DFT results

HSE06 on r²SCAN geometries run on a-In–Ga–Zn–O with cation ratio In:Ga:Zn = 3:1:1, Ga atom (bonded to 4 O; 3.53 Å from the defect) at an O vacancy (charge +2; the missing O was bonded to 4 In; nearest metals In at 2.2 Å, In at 2.5 Å, In at 2.6 Å, In at 2.7 Å and In at 3.1 Å) (remark: such values missed their lab check; a learned potential made the glass; the sign means little, as η is near 1) finished: ⁷¹Ga quadrupolar coupling constant C_Q = -15.7 MHz
optB88-vdW//rev-vdW-DF2 run on CH3CH(CH3)OH* → CH3CH(CH3)O* + H* on Mo(110) already carrying 1.7 × 10¹⁴ C6H6/cm², surface cell area 1.75 nm² (remark: the same calculation in rev-vdW-DF2 missed its lab check on clean surfaces' barriers; the clean surface's cell may differ in width) finished: transition-state destabilization relative to the clean surface, both energies referenced to the gas (positive = less stable) = 0.05 eV
r²SCAN+rVV10 run on clean (2 × 1) Si(001) surface, band of the rock of GeH2 bonded to Ge (mixed with the wag of H bonded to Ge and Si; rock of GeH2 bonded to two Ge; one mode per cell) at the reacting site after the step Ge2H6(g) → Ge2H5* + H* (at the two atoms of one dimer (bare Si and bare Ge)), cell area 2.4 nm² (remark: the product may have lower forms) finished: harmonic normal-mode frequency = 426 cm-1
LAK on r²SCAN geometries run on amorphous oxide of Ga and Zn in the atomic ratio 1:5, O atom (bonded to 1 Ga and 2 Zn; 3.14 Å from the defect) at an O vacancy holding one H (charge +1; as H on metal; the missing O was bonded to 1 Ga and 3 Zn; nearest metals Ga at 1.8 Å, Zn at 2.1 Å, Zn at 2.6 Å, Zn at 2.8 Å and Ga at 3.2 Å) (remark: such values missed their lab check; a learned potential made the glass) finished: ¹⁷O NMR quadrupolar coupling parameter C_Q = 3.45 MHz
ωB97X-D3(BJ) run on transition state of the gas-phase ligand exchange PtH(CH3)2Cp + AlH3 → PtH2(CH3)Cp + AlH2(CH3), singlet channel, step 1 out of 2 finished: magnitude of the imaginary vibrational frequency = 343 cm-1, length of the additional Pt-Al bond between the two reactants = 2.78 Å, Mayer bond order of the additional Pt–Al bond between the two reactants = 0.24, total Hirshfeld charge of the reactant 1 fragment = 0.25 e
r²SCAN+rVV10 run on clean Pt(111) surface, surface Pt atom (bonded to H and 9 Pt; 0.1 Å above the adsorbate-free surface's top heavy atom) beside reacted SiH2I2 (split into SiH (on Pt), H (on Pt) and 2 × I (on Pt)), adsorption density 0.94 nm⁻² (remark: other products may be lower) finished: bond distance R(Pt–H) = 1.74 Å, minimum bond distance r_min(Pt–Pt) = 2.73 Å, longest Pt-Pt bond distance = 2.83 Å
HSE06 ΔSCF on r²SCAN geometries run on corundum (aluminum oxide), Hf_Al-Va_Al, charge -2, atom: O with 3 Al at 1.75 to 1.84 Å, 2.1 Å from the defect (remark: such values missed their lab check) finished: O 1s core-level shift (CLS) referenced to the ideal bulk crystal = -1.69 eV
r²SCAN+rVV10 run on densified SiO2 glass, reaction Si-O + HCl → Si-Cl + H-O of one molecule with one Si-O bond, for one representative 1.62 Å Si–O bond, attacked Si coordinated by 4 O, leaving O by 2 Si, Si–O–Si angle 139° (remark: the glass is a bond-switching model) finished: zero-point energy correction to the pre-reaction complex energy (relative to the free gas and the empty glass) = 0.09 eV
LC-ωPBE-D3(BJ)/SMD//B3LYP-D4 run on Si–N bond cleavage in SiF3-NHSi(OH)3 (silicon nitride cluster model) via acid hydrolysis with aqueous H3O⁺, with 3 extra explicit water molecules and 1 M etchant, via an associative route (remark: this method missed its lab check) finished: complexation free energy at 25 °C (reactant complex minus separated reactants) = 32.9 kJ mol⁻¹, free energy of the Si–O bond-forming transition state TS1 relative to the isolated reactants at 25 °C = 56.3 kJ mol⁻¹, free energy of intermediate 1 (adduct) at 25 °C with respect to the separated reactants = 44.1 kJ mol⁻¹, Gibbs energy ΔG of transition state 2 (transfer of hydrogen) relative to the infinitely separated reactants at 25 °C = 53.9 kJ mol⁻¹, ΔG(separated reactants → adduct Int2) at 25 °C = 54.4 kJ mol⁻¹, TS3 free energy referenced to the free reactants (H transfer, 25 °C) = 53.4 kJ mol⁻¹
DD-PBE0 run on fluorine incorporated in place of oxygen in an amorphous oxide of In, Ga and Zn in the atomic ratio 1:3:6, at the oxygen site bound to gallium at 1.87 and 1.95 Å and to zinc at 1.99 and 2.33 Å prior to defect formation (remark: a learned potential made the glass; not checked against measurements; one site in one model) finished: Fermi level, counted upwards from the conduction band minimum, at which the ion takes two electrons and parts into a neutral O vacancy and a distant ion (charge +1) = -0.04 eV
TASK run on Si vacancy near the interface in a HfO2/SiO2/Si(001) stack, in Si, 4.4 Å from interface 1 (upper Si(001) face in contact with SiO2), site coordinated by 4 Si (remark: one site in one model; one charge is only metastable; a nearby site is lower; a lower state of another sort isn't counted; a broken-symmetry spin state; the same calculation in HSE06 missed its lab check) finished: energy of the +1/0 charge transition level above the valence-band maximum of silicon = -0.10 eV
r²SCAN molecular dynamics run on free sheet of graphene, one impact of a neutral 50 eV Ar atom, 0 K slab, normal-incidence trajectory whose line lies 1.10 Å and 1.11 Å from two C atoms at the top (remark: not checked against measurements; one trajectory, not a mean) finished: final kinetic energy of the scattered Ar atom = 1.55 eV, reflected Ar energy as a percentage of its incident energy = 3.1 %, Ar reflection angle (from the surface normal) = 35 degrees, angle between the incident and final velocities of the scattered Ar = 145 degrees
r²SCAN+rVV10 run on clean Ru(0001) surface, band of the C-C stretch of CH bonded to two C, Pt and Ru (mixed with the bend of CH bonded to two C, Pt and Ru; the lower in wavenumber of 2 such; 2 modes per cell) at the reacting site after the step Pt(MeCp)Me3 → C9H15Pt* + H* (Pt(MeCp)Me3 dissociates at a C-H bond of the ring's methyl), cell area 1.0 nm² (remark: not checked against measurements; the product may have lower forms) finished: IR intensity per cell with the field normal to the surface = 4.1 km/mol
r²SCAN + Landauer transport run on titanium replacing nickel at a Σ9 (221)/[1-10] symmetrical tilt grain boundary in NiAl with the CsCl structure, number of solute atoms per unit GB area = 1.35 nm⁻² (remark: this method missed its lab check on pure metals' clean boundaries; a lower structure may exist; may not be converged) finished: impurity-induced excess boundary resistance (resistance × area) = 0.020 fΩ m², resistance-area product = 1.13 fΩ m², R̄ = 54.6 %, area-normalized Landauer conductance = 0.4820 ×10¹⁵ S/m²
r²SCAN+rVV10 run on W(110) surface with a 1/2 ML (2×1) oxygen overlayer in threefold sites, surface W atom (bonded to H, 2 O and 10 W; 1.1 Å below the adsorbate-free surface's top heavy atom) beside the adsorbed product of the step N2H4 → NHNH2* + H* (N2H4 dissociates at a bond to H), adsorption density 0.88 nm⁻² (remark: the product may have lower forms) finished: bond distance R(W–H) = 1.93 Å, minimum W–O bond length = 2.04 Å, length of the longest tungsten–oxygen bond = 2.10 Å, minimum bond distance r_min(W–W) = 2.63 Å, longest W-W bond distance = 3.19 Å
r²SCAN+rVV10 on rescaled rev-vdW-DF2 geometries run on Ti in place of one Co atom 1.9 Å below the Co/Si-terminated CoSi2(110) surface, Ti relaxes off the site (remark: the same calculation in rev-vdW-DF2 missed its lab check on pure metals; metastable, as the impurity lies lower away from the site; reference state: metastable, as the impurity lies lower away from the site) finished: segregation energy ΔE_seg referenced to a like site 3.8 Å beneath the surface (negative values favour this site) = -0.80 eV